First-principles data

At the HSE06 hybrid DFT level, rhombohedral Mo3N2 (space group R-3m) shows a calculated bandgap energy of 0.00 eV. According to HSE06 hybrid DFT, Ba2Ce(CO3)3F (space group P21/m) has a calculated bandgap energy of 4.75 eV. At the HSE06 hybrid DFT level, tetragonal Ca2PbSnTe4 (space group I4/mmm) shows a calculated bandgap energy of 0.72 eV. According to HSE06 hybrid DFT, orthorhombic ordered Cs0.75K0.25S (space group Immm) has a calculated bandgap energy of 2.43 eV. According to HSE06 hybrid DFT, 1T-Nb2CS2 has a calculated bandgap energy of 0.00 eV. As measured, Nb2CS2 (MXene) has a band gap of 0 eV (a metal, no gap). According to HSE06 hybrid DFT, tetragonal AgCuPdF6 (space group P42nm) has a calculated bandgap energy of 0.15 eV. According to r2SCAN meta-GGA, orthorhombic LaNi2GaN (space group Cmcm) has a calculated bandgap energy of 0.00 eV. At the r2SCAN meta-GGA level, tetragonal Ca2Ir4ZnGe3 (space group P-4m2) shows a calculated bandgap energy of 0.00 eV. According to HSE06 hybrid DFT, trigonal PaP2O6F2 (space group P-3m1) has a calculated bandgap energy of 3.57 eV. According to HSE06 hybrid DFT, trigonal Ba2(OH)2ICl (space group P3m1) has a calculated bandgap energy of 4.70 eV. According to r2SCAN meta-GGA, orthorhombic V3GaN (space group Cmcm) has a calculated bandgap energy of 0.00 eV. According to HSE06 hybrid DFT, monoclinic FeVO4 (iron vanadate) (space group C2/m) has a calculated bandgap energy of 2.99 eV. As measured, FeVO4 (P-1) has an optical gap of 2.1 eV. At the HSE06 hybrid DFT level, Gd6MoO12 (space group R-3) shows a calculated bandgap energy of 3.50 eV. At the HSE06 hybrid DFT level, rhombohedral BaY3(BO3)4 (space group R32) shows a calculated bandgap energy of 0.00 eV. According to HSE06 hybrid DFT, orthorhombic K2Pd3Te4 (space group Fmmm) has a calculated bandgap energy of 0.60 eV. According to r2SCAN+rVV10, monoclinic VTcSe4 (space group Cm) has a calculated bandgap energy of 0.00 eV. At the r2SCAN meta-GGA level, tetragonal Mg4Pd15Te (space group P4/mmm) shows a calculated bandgap energy of 0.00 eV. According to r2SCAN meta-GGA, rhombohedral Hf2CrMn3 (space group R-3m) has a calculated bandgap energy of 0.00 eV. According to HSE06 hybrid DFT, orthorhombic KTl2F3 (space group Immm) has a calculated bandgap energy of 3.82 eV. At the HSE06 hybrid DFT level, trigonal Ba3MgIr2O9 (space group P-3m1) shows a calculated bandgap energy of 0.00 eV. According to HSE06 hybrid DFT, La2RuSi (space group R3m) has a calculated bandgap energy of 0.00 eV. At the HSE06 hybrid DFT level, monoclinic Na2S4O6·2H2O (space group C2) shows a calculated bandgap energy of 4.94 eV. According to HSE06 hybrid DFT, monoclinic Yb2Ti(BO3)2 (space group C2/m) has a calculated bandgap energy of 1.85 eV. According to HSE06 hybrid DFT, monoclinic BaPt2BiSb (space group P21/m) has a calculated bandgap energy of 0.00 eV. At the HSE06 hybrid DFT level, tetragonal Y2O2IBr (space group P4mm) shows a calculated bandgap energy of 4.54 eV. According to r2SCAN meta-GGA, YF3 (space group P63/mmc) has a calculated bandgap energy of 8.23 eV. According to HSE06 hybrid DFT, tetragonal ordered SrBr1.6Cl0.4 (space group P4/n) has a calculated bandgap energy of 5.79 eV. According to HSE06 hybrid DFT, orthorhombic CsLiThS3 (space group Cmcm) has a calculated bandgap energy of 3.70 eV. At the HSE06 hybrid DFT level, triclinic C6H15AgF6N3P (space group P-1) shows a calculated bandgap energy of 5.24 eV. According to r2SCAN meta-GGA, monoclinic ordered Mg1.5Zn1.5As2 (space group Cm) has a calculated bandgap energy of 0.71 eV. According to HSE06 hybrid DFT, orthorhombic ScPSe (space group Pnma) has a calculated bandgap energy of 0.16 eV. At the HSE06 hybrid DFT level, tetragonal BeO (beryllium oxide) (space group P42/mnm) shows a calculated bandgap energy of 9.14 eV. As measured, BeO (P63mc) has a band gap of 10.6 eV.